Q: What does DD-RSH-CAM give for Cd on Bi's site in BiSbTe3 [P2/m] (an ordered alloy)?
A: The nearest-neighbor Cd-Te distance (charge state -1) is 2.96 Å and the magnitude of the Cd displacement from its lattice site for defect charge -1 is 0.09 Å.

Q: What does HSE06 give for Cd_Bi in rhombohedral Bi2Te3?
A: The nearest-neighbor Cd-Te distance (charge state -1) is 2.93 Å and the magnitude of the Cd displacement from its lattice site for defect charge -1 is 0.21 Å.